First-principles data

crystal & symmetry & case & theory & vertical relaxation of surface cerium (negative towards the centre of the slab) [angstrom] & vertical relaxation of surface rhodium (negative towards the centre of the slab) [angstrom] \\
\hline
CeRhSi$_{3}$ & I4mm, #107 & (100) surface plane, outermost layer CeRhSi$_{3}$, subsurface CeRhSi$_{3}$ & r2SCAN & -0.13 & -0.09 \\